Simulation summary

[DFT-r2SCAN] AgZrVO5 [C2/c]: electron mass (at 17° from the normal to the bc plane) = 0.97 m_e, electron mass (along b) = 1.3 m_e, electron mass (at 17° from c) = 3.0 m_e
[r²SCAN+rVV10] RbPaSnS4 [Imma]: theoretical least direct gap with spin-orbit coupling = 0.72 eV
[DFT-r2SCAN] Al₄Ge₁₁Y₁₀ [#12]: volume = 21 Å³ per atom
[DFT-r2SCAN] La₂O₄ [#38]: bulk over shear modulus = 2.16, longitudinal sound speed = 5.23 km/s, transverse sound speed = 2.80 km/s, mean sound speed = 3.13 km/s, Debye temperature = 373 K, minimum lattice thermal conductivity = 0.97 W/(m K)
[DFT-r2SCAN] Y2IrSi2 [P4/mbm]: plasma frequency = 3.22 eV, rms Fermi velocity = 3.93 ×10⁵ m/s, resistivity times mean free path = 19.4 ×10⁻¹⁶ Ω m², lowest plasma frequency = 3.15 eV, highest plasma frequency = 3.25 eV, resistivity times mean free path along best axis = 19.4 ×10⁻¹⁶ Ω m²
[DFT-r2SCAN] Ni₃Ti₂Zn [#123]: magnetic moment = 0.0 μB per atom
[DFT-HSE06] CoNa₂O₈Se₂ [#2]: theoretical least direct gap = 4.50 eV
[DFT-r2SCAN] Al₃Ga₂IrSc₃ [#189]: states at Fermi level with spin-orbit coupling = 0.32 per eV per atom